{"formula": "amorphous InZnO_x (In/Zn = 2/1)", "case": "O atom (bonded to 3 In and 1 Zn; 2.73 Å from the defect) at an O vacancy holding one H (charge -1; as H on metal; the missing O was bonded to 3 In; nearest metals In at 1.9 Å, In at 2.0 Å, In at 2.7 Å, Zn at 3.0 Å and Zn at 3.1 Å)", "xc": "r²SCAN", "remark": "not checked against measurements; a learned potential made the glass; it may ionize in a larger cell; metals trap two of the electrons, and in HSE06 such forms are almost never as stable as charge +1; without the cell's charged background, about 0.2 eV higher per unit of positive charge; with the core hole its sign may differ", "initial-state O 1s binding energy relative to the average for oxygen in the defect-free film [eV]": -0.23, "O 1s binding energy shift in the initial-state approximation, relative to the same atom without the defect [eV]": 0.05}
{"formula": "the gas-phase dissociative electron attachment e⁻ + V(tBu)Cl3 → V(tBu)Cl2⁻ (rearranged) + Cl", "xc": "PBE0-D3(BJ)//ωB97X-D3(BJ)", "remark": "not checked against measurements", "thermochemical threshold at 0 K [eV]": 1.48}
{"formula": "zinc-blende SiGe", "case": "vacancy–oxygen defect pair (V_Ge–O_i), ordered alloy, total magnetic moment 1 μB for q = -1 and 0 μB for q = -2", "xc": "HSE06", "remark": "the same atoms are lower as another defect", "offset ΔQ of the potential energy curve minima for charge states -1 and -2 [amu^½ Å]": 2.48, "maximum displacement of any atom between the q = -1 and q = -2 geometries [Å]": 0.14}
{"formula": "amorphous TiSi2O6", "case": "one CO2 molecule, at one cell's bottleneck, in a ring of 3 Ti, 3 Si and 6 O atoms, centred 2.28 Å from the nearest atom of the undisturbed glass, closest contact O to O 2.58 Å, at the transition state", "xc": "r²SCAN+rVV10", "remark": "a learned potential made the glass; for the intact gas, which may also react with the glass", "7th highest harmonic frequency from the guest-only partial Hessian [cm^-1]": 160, "8th highest harmonic frequency from the guest-only partial Hessian [cm^-1]": 140}
{"formula": "2H-AlN", "case": "gallium–hydrogen defect pair (Ga_Al–H_i), charge -1, Cs symmetry, local vibrational mode: the 2nd highest of 3", "xc": "RPBE at r²SCAN's lattice", "ν_harm [cm^-1]": 1657}
{"formula": "Ir(111) with no preadsorbed species", "case": "band of the C-H stretch of CH bonded to two C and Ir (the lower in wavenumber of 2 such; one mode per cell) at the reacting site after the step RuCp2 → Ru(C5H5)* + C5H5*, 1.0 nm² surface cell", "xc": "r²SCAN+rVV10", "remark": "such values missed their lab check in r2SCAN+rVV10; the product may have lower forms", "ν̃_harm [cm^-1]": 3096, "fundamental frequency in the Morse oscillator model [cm^-1]": 2964, "harmonic wavenumber after deuteration (H → D) [cm^-1]": 2282}
{"formula": "4H-SiC", "sg": "P6_3mc", "case": "gallium substitutional on silicon paired with a vanadium substitutional on silicon, 4H polytype, charge -1, spin 1/2, on the hexagonal site of Si and the quasi-cubic site of Si, about Cs symmetry, nucleus: Si with 4 C at 1.86 to 1.89 Å, 3.1 Å from the atom with the most spin, mean of 4 alike", "xc": "r²SCAN on HSE06 geometries", "∫(ρ↑ − ρ↓) dV over the atom's Voronoi cell [electrons]": 0.009}
{"formula": "HBr adsorbed on GaAs(110), with one OH on each top Ga and one H on each top As", "case": "coverage 0.74 per nm², intact", "xc": "rev-vdW-DF2//r²SCAN+rVV10", "remark": "not checked against measurements; the surface is metastable, as it has a lower form; at best metastable, as a reacted form is lower in r2SCAN+rVV10", "adsorption energy E_ads (negative = exothermic) [eV]": -0.26}
{"formula": "reaction Ir(CO)2* → Ir(CO)* + CO* on Si-terminated IrSi(011) (axes b < a < c) precovered with 15.3 Si per nm²", "case": "supercell area of 1.57 nm²", "xc": "rev-vdW-DF2", "remark": "this method missed its lab check on clean surfaces' barriers; the barrier may be too high, as the path starts above the reactants' lowest state; the surface itself rearranges; the layer is metastable; the clean surface was searched harder than the layer", "transition-state energy relative to that on the clean surface, both referenced to the gas phase [eV]": -0.70}
{"formula": "RhSi", "sg": "Pnma", "case": "Ru on Si's site", "xc": "RPBE on r²SCAN geometries", "remark": "not checked against measurements", "defect formation energy of dissolved Ru, chemical potentials fixed by bulk Ru and bulk Si [eV]": 3.71}
{"formula": "nitrogen on the oxygen site near the interface of SiO2 on polar-face GaN", "case": "1.3 Å into amorphous SiO2 from interface 1 (Ga face, (0001), of GaN), site bonded to 1 Ga + 1 Si", "xc": "HISS", "remark": "one site in one model; the same calculation in HSE06 missed its lab check", "effective Hubbard correlation energy U of the defect at charge 0 [eV]": 1.26}
{"formula": "alpha-Al2O3", "sg": "R-3c", "case": "carbon–copper defect pair (C_O–Cu_i), charge -1, atom: Al with 5 O at 1.84 to 2.30 Å and 1 C at 1.86 Å, 1.9 Å from the defect", "xc": "PBEsol ΔSCF on r²SCAN geometries", "remark": "such values missed their lab check, which had only other elements", "Al 2p XPS chemical shift relative to the defect-free host [eV]": -1.61}
{"formula": "bare (111)-oriented palladium surface", "case": "O atom (bonded to C; O-C 1.14 Å; one of 3 alike) of intact adsorbed Mo(CO)6, adsorbed at a surface density of 0.95 × 10¹⁴ per cm²", "xc": "RPBE ΔSCF on r²SCAN+rVV10 geometries", "remark": "its lab check passed, but had no case like this; at best metastable, as a reacted form is lower; a charge-transfer final state, so the main line may lie higher", "O 1s core-level binding energy (CLBE, Fermi-level reference, aligned to one measured peak) [eV]": 532.33}
{"formula": "amorphous ZrO2 film on amorphous Al2O3", "case": "Al atom (bonded to 5 O at 1.81 to 2.05 Å; 1.8 Å from the defect's centre; 1.7 Å into the amorphous Al2O3 from the interface) at an O vacancy (charge +1; spin moment 1 μB; 0.1 Å into the amorphous Al2O3 from the interface) in a stack", "xc": "PBEsol ΔSCF on HSE06 geometries", "remark": "atoms' shifts narrowly missed their lab check; one small model of the interface; the mean of any spin-split line; atoms move off their sites; the defect has rebonded away from its first site; the frozen core made Al's shifts 12% off in test molecules", "core-level shift (CLS) of Al 2p from its mean binding energy inside the pristine (defect-free) amorphous Al2O3 [eV]": 0.43}
{"formula": "alpha-Ge", "case": "arsenic–vacancy pair (AsGe–VGe), at the measured lattice, charge -2, spin 1/2, about Cs symmetry, nucleus: As with 3 Ge at 2.47 to 2.48 Å, part of the defect, 3.52 Å from the atom with the most spin", "xc": "PBEsol on HSE06 geometries", "remark": "probably depends on the cell's size; sensitive to the k-mesh; the isotropic part lacks core polarization; in a test radical the isotropic part was over 25% off the all-electron value", "⁷⁵As isotropic hyperfine coupling constant a_iso [MHz]": -5.49, "b(⁷⁵As) (anisotropic hf term, A∥ = a + 2b) [MHz]": 1.32}
{"formula": "monoclinic HfO2", "sg": "P21/c", "case": "Ca on Hf's site next to W on Hf's site, charge +1, spin 1/2, about C1 symmetry, nucleus: Ca with 7 O at 2.22 to 2.43 Å, part of the defect, 2.27 Å from the atom with the most spin", "xc": "HSE06", "remark": "this charge is never the stable one; the isotropic part lacks core polarization", "A_iso(⁴³Ca) [MHz]": 0.69, "anisotropic ⁴³Ca hyperfine constant b (A∥ = a + 2b) [MHz]": -0.56}
{"formula": "Mo(N(CH3)2)4 adsorbed on Mo(110) precovered with 9.1 CO per nm²", "case": "supercell area of 1.75 nm²", "xc": "r²SCAN+rVV10//rev-vdW-DF2", "remark": "the same calculation in rev-vdW-DF2 missed its lab check on clean surfaces", "E_ads (negative if bound) [eV]": -3.01}
{"formula": "elementary step Hf(NH)I* + H* → Hf(NH)* + HI* on Hf/N-terminated HfN(100)", "xc": "r²SCAN+rVV10//rev-vdW-DF2", "remark": "the same calculation in rev-vdW-DF2 missed its lab check; freeing the products takes more than this barrier; probably too high; only an estimate, as no saddle converged; a reactant or product has no intact minimum", "ΔE‡ from the separately adsorbed reactants [eV]": 3.66}
{"formula": "alpha-TeO2", "sg": "P4_12_12", "case": "potassium substitutional on tellurium (KTe)", "xc": "HSE06", "r_min(K–O), charge state q = +1 [Å]": 2.50, "off-center distance of the K dopant, charge state +1 [Å]": 0.56, "r_min(K–O), charge state q = -1 [Å]": 2.50, "off-center distance of the K dopant, charge state -1 [Å]": 0.63, "r_min(K–O), charge state q = -3 [Å]": 2.53, "off-center distance of the K dopant, charge state -3 [Å]": 0.66}
{"formula": "reaction Al(N(CH3)2)2(Cp)* → Al(N(CH3)2)2* + (Cp)* on Al-terminated Ni2Al3(10-11)", "xc": "rev-vdW-DF2", "Al–C distance in the transition state, breaking bond [Å]": 2.86, "magnitude of the imaginary frequency at the transition state in the rigid-slab approximation [cm^-1]": 55, "Bader charge on the adsorbate in the transition state (net) [e]": -2.01, "zero-point vibrational energy correction to the forward reaction barrier [eV]": -0.03}
{"formula": "beta-Si3N4", "case": "magnesium–silicon defect pair (MgSi–SiN), charge -2, spin 1/2, on the N site with 3 Si at a mean 1.74 Å, about Cs symmetry, nucleus: Si with 2 Si at 2.21 Å and 1 Mg at 2.46 Å, part of the defect and with the most spin", "xc": "r²SCAN on HSE06 geometries", "∫(ρ↑ − ρ↓) dV over the atom's Voronoi cell [electrons]": 0.462}
{"formula": "reaction Rh(CH2CHCHCH2)(Cp)* + O* → Rh(Cp)* + CH2CHCHCH2O* on Rh(211) precovered with 7.9 O per nm²", "case": "supercell area of 1.78 nm²", "xc": "optB88-vdW//rev-vdW-DF2", "remark": "the same calculation in rev-vdW-DF2 missed its lab check on clean surfaces' barriers; the layer rearranges into a higher form than its reference, and a lower one may exist", "ΔE‡ from the separately adsorbed reactants [eV]": 2.10}
{"formula": "amorphous GaZnO_x (Ga/Zn = 1/2)", "case": "O atom (bonded to 1 Ga and 2 Zn at 1.82 to 2.00 Å), no defects, quench #7", "xc": "LAK on r²SCAN geometries", "remark": "such values missed their lab check; a learned potential made the glass", "NQCC C_Q for ¹⁷O [MHz]": 2.20}
{"formula": "rhombohedral LaAlO3", "sg": "R-3c", "case": "Be migration by the interstitial mechanism, path: the lowest for long-range travel, charge +2", "xc": "GGA-PBEsol", "remark": "not checked against measurements", "activation energy for migration [eV]": 1.00}
{"formula": "the gas-phase dissociative ionization e⁻ + S(OH)(OtBu) → S(OH) + OtBu⁺ (rearranged) + 2 e⁻", "xc": "ωB97M-V//ωB97X-D3(BJ)", "remark": "not checked against measurements", "thermochemical threshold at 0 K [eV]": 8.66}
{"formula": "bare Si(100), with buckled dimers (p(2×2))", "case": "reaction SiH3(NiPr2) → SiH3* + NiPr2* (dissociative adsorption), 1.18 nm² cell", "xc": "rev-vdW-DF2//r²SCAN+rVV10", "remark": "r2SCAN+rVV10 missed its lab check on barriers; the path was followed in a higher electronic state", "activation energy from the adsorbed state [eV]": 0.30, "E(TS) − E(separated reactants) [eV]": -0.94, "reverse barrier height [eV]": 1.06, "overall Ea (max. rise from any state to a later state) [eV]": 0.30}
{"formula": "polar Pca2₁ phase of Hf0.25Zr0.75O2 with 3.12 cat.% Ti", "case": "zero stress, one Zr24Hf7TiO64 special quasirandom structure (SQS)", "xc": "r²SCAN+rVV10", "remark": "not checked against measurements", "a-axis lattice parameter [Å]": 5.258, "b lattice parameter [Å]": 5.041, "c [Å]": 5.067}
{"formula": "Ag atom inserted into amorphous TiO2", "case": "Fermi level at the middle of the band gap", "xc": "DD-PBE0 on r²SCAN geometries", "remark": "not checked against measurements; a learned potential made the glass", "charge state with the lowest formation energy [e]": 1}
{"formula": "bare zinc-blende ZnS(110)", "case": "etch step *SH + *SH → *S + H2S(g) (H2S forming from SH and a neighbouring SH; once the site has reacted with 2 HBr), 1.22 nm² cell", "xc": "r²SCAN+rVV10", "remark": "the initial surface may have a lower form", "ΔZPE of the barrier [eV]": -0.03, "ZPE correction to the reaction energy toward the non-interacting products [eV]": -0.07}
{"formula": "α-quartz SiO2", "case": "sulfur–vacancy defect pair (SO–VSi), charge -1, spin 1/2, about C1 symmetry, nucleus: O with 2 Si at 1.61 to 1.65 Å, 4.6 Å from the atom with the most spin", "xc": "DD-PBE0 on HSE06 geometries", "remark": "this charge is never the stable one", "isotropic part of the ¹⁷O hyperfine tensor [MHz]": -3.38, "anisotropic ¹⁷O hyperfine coupling constant b (A∥ = a + 2b) [MHz]": -1.93, "oxygen-17 quadrupole coupling constant (QCC) [MHz]": -5.44, "∫(ρ↑ − ρ↓) dV over the atom's Voronoi cell [electrons]": 0.010}
{"formula": "clean MgO(100)", "case": "ligand transfer O* + Hacnac → O-H* + acnac* (acnac = 4-iminopent-2-en-2-olate), which hands acnac to a top Mg atom (originally bonded to 5 O), 1.41 nm² supercell", "xc": "ωB97M-V//r²SCAN+rVV10", "remark": "not checked against measurements", "reactant adsorption energy before reaction (negative means binding) [eV]": -1.16, "energy change of reaction from isolated reactants to product, with the surface in its lowest-energy structure found [eV]": -1.01}
{"formula": "gaseous PH", "case": "name: phosphorus monohydride", "xc": "binary-encounter-Bethe (BEB) theory on G0W0 levels//ωB97X-D3(BJ)", "remark": "not checked against measurements", "total electron ionization cross section at 12 eV [Å²]": 0.350, "total electron ionization cross section at 15 eV [Å²]": 1.16, "total electron ionization cross section at 20 eV [Å²]": 2.26, "total electron ionization cross section at 30 eV [Å²]": 3.64, "total electron ionization cross section at 50 eV [Å²]": 4.38, "total electron ionization cross section at 70 eV [Å²]": 4.31}